| Formula | Space group | Theory | Result |
|---|---|---|---|
| BaIn4Mg6 | #187 | r²SCAN | real part of the dielectric function at 633 nm -14; Im(ε) at 633 nm 35 |
| PbFe3(P2O7)2 | P21/c | HSE | largest magnitude of the magnetisation integrated over one Fe-centred atomic sphere 3.51 Bohr magnetons |